RPBE gives a LiIr(11-20) slab in P-6m2 (4.0-Å-thick slab) a work function of 3.49 eV.
BLYP predicts that a MoGeSi(110) slab in I4mm (11.5-Å-thick slab) has a work function of 3.83 eV.
PBE gives a FeNiB<sub>2</sub>(010) slab in Amm2 (7.3-Å-thick slab) a work function of 4.68 eV.
PBEsol gives a (110) slab of NiW (~9 Å thick, outermost W replaced by Mn) a work function of 4.44 eV.
PBEsol gives the (110) surface of MnS in Fm-3m (8.5 Å film) a work function of 4.02 eV.
PBE gives a hcp metallic silver(0001) slab (21.1-Å-thick slab) (remark: doubtful: the k-mesh, or the interpolation on it, may be too coarse) a work function of 4.45 eV. As measured, Ag (Fm-3m) has a work function of 4.3 eV (approximate).
PBEsol predicts that a (010) slab of sodium hyperoxide (~8 Å thick, outermost O replaced by N) has a work function of 4.11 eV.
LDA gives the (001) surface of W2MoSi6 in C222 (13.3 Å film) a work function of 4.39 eV.
PBEsol gives a (100) slab of Ca<sub>3</sub>Hg<sub>2</sub> (~8 Å thick, outermost Hg replaced by Ag) a work function of 2.94 eV.
LDA predicts that a TiGeSi(001) slab in C2/c (10.8-Å-thick slab) has a work function of 4.16 eV.
PBE gives the (11-20) surface of TaCo2Cu in P3m1 (4.0 Å film) a work function of 3.57 eV.
PBEsol gives the (11-20) surface of CoCu in P-6m2 (8.6 Å film) a work function of 4.55 eV.
PBEsol predicts that an In<sub>2</sub>SbBi(010) slab in P2<sub>1</sub>/m (9.7-Å-thick slab) has a work function of 4.12 eV.
PBEsol gives a Fe<sub>2</sub>PtPd(110) slab in Pmmm (8.7-Å-thick slab) a work function of 5.03 eV.
PBE gives a MnFeNi<sub>2</sub>(100) slab in I-4m2 (7.1-Å-thick slab) a work function of 4.31 eV.
PBEsol predicts that a (0001) film of Sb (about 11 Å thick, with Bi for the outermost Sb) (remark: doubtful) has a work function of 4.03 eV.
PBEsol predicts that a RhMnS<sub>4</sub>(010) slab in P2<sub>1</sub>/c (5.5-Å-thick slab) has a work function of 4.84 eV.
PBE predicts that a titanium(111) slab in Fm-3m (9.5-Å-thick slab) has a work function of 4.51 eV. When Ti (P63/mmc) is measured, the work function is 4.3 eV.
PBEsol predicts that a TiNiGe<sub>2</sub>(100) slab in Pmn2<sub>1</sub> (3.9-Å-thick slab) has a work function of 4.52 eV.
PBE gives a (001) slab of tungsten silicide (around 8 Å in thickness) a work function of 4.52 eV.
PBEsol gives a LiPd<sub>2</sub>Cu(110) slab in Fm-3m (4.2-Å-thick slab) a work function of 4.26 eV.
PBE gives an ordered Hf<sub>0.25</sub>Ti<sub>0.75</sub>N(010) slab in C2/m (6.1-Å-thick slab) a work function of 3.26 eV.
PBEsol+D3 predicts that a nanosheet of In<sub>2</sub>AsBi in P4mm (2-layer slab) (remark: doubtful) has a work function of 4.17 eV.
r²SCAN predicts that a Pt2Mo-type VNi<sub>2</sub>(010) slab (8.9-Å-thick slab) has a work function of 4.54 eV.
PBE gives a (100) slab of RuCoGeSi (thickness t ≈ 14 Å (ordered-cell indices), Pb substitution at the outermost Ge sites) a work function of 3.81 eV.
LDA predicts that a TiTaWMo(010) slab in Cmm2 (4.5-Å-thick slab) has a work function of 4.89 eV.
vdW-DF-cx predicts that a RuPt(11-20) slab in P-6m2 (9.6-Å-thick slab) has a work function of 5.09 eV.
r²SCAN gives Ge replacing Ga in a sheet of ordered In<sub>0.5</sub>Ga<sub>0.5</sub>S (11.1% Ge substitution) (remark: doubtful) a work function of 5.08 eV.
r²SCAN predicts that the (100) surface of In3Cu5O4 in P2 (9.0 Å film) has a work function of 3.74 eV.
PBEsol gives a WMo<sub>2</sub>(001) slab in Fmmm (20.0-Å-thick slab) a work function of 4.66 eV.
PBE gives a NbW(100) slab in Cmmm (11.2-Å-thick slab) a work function of 3.81 eV.
r²SCAN predicts that a Mn<sub>3</sub>Pt(10-10) slab in P6<sub>3</sub>/mmc (8.9-Å-thick slab) (remark: doubtful) has a work function of 4.95 eV.